Simulation summary

| Crystal | System | Method | Remark | Result |
|---|---|---|---|---|
| α-cristobalite SiO2(101) terminated by 4.9 non-geminal single silanol groups per nm² | reaction O-H* + MoOCl4 → O-MoCl4(OH)* (addition across a double bond), periodic surface cell, 1.63 nm² | RPBE//r2SCAN+rVV10 | not checked against measurements | adsorption energy before reaction (negative if bound) 0.29 eV; reaction energy (from the separated reactants to the product) 0.86 eV |
| stepped H-covered Si(001)-(2×1) with SB steps of the rebonded type | reaction SnH4(g) + H* → SnH3* + H2(g) (exchange with a surface group; the two bonds swap partners) at a surface Si atom that is rebonded to a step, periodic surface cell, 4.73 nm² | HSE06-D3(BJ)//r2SCAN+rVV10 with a CCSD(T) cluster correction | not checked against measurements | adsorption energy before reaction (negative if bound) -0.33 eV; reaction energy (from the separated reactants to the separated products) -0.54 eV; reaction energy (from the separated reactants to the adsorbed products, before desorption) -0.57 eV; desorption energy of the gaseous product 0.03 eV |